{"compound": "4H-Ge", "system": "[1-100]–[0001] shear strain: +3.38%", "method": "mBJ", "theoretical smallest valence-to-conduction band gap at the same k-point [eV]": 0.489}
{"compound": "Fe6PtNi", "space_group": "P4/mmm", "system": "uniaxial [110] strain of +1.5%, laterally clamped", "method": "PBEsol", "nearest-neighbor distance averaged over all atoms [Å]": 2.480, "distance from nickel to the closest atom in its first coordination shell [Å]": 2.456, "distance from Ni to its farthest first-shell neighbor [Å]": 2.456}
{"compound": "LuNbSi2", "space_group": "Pmc21", "method": "PBE", "D_calc [g cm⁻³]": 7.771, "nearest-neighbor distance averaged over all atoms [Å]": 2.574, "lattice parameter a [Å]": 3.778, "unit cell dimension b [Å]": 5.291, "lattice constant c [Å]": 6.928, "mean Lu-site bond distance (CN = 7) [Å]": 2.778}
{"compound": "4H-SiC", "space_group": "P63mc", "system": "-3.6% biaxial strain in the (0001) plane", "method": "HSE06@PBE", "theoretical band gap Eg [eV]": 2.84, "expt.": "unstrained SiC (4H, P63mc): band gap 3.26 eV (indirect)"}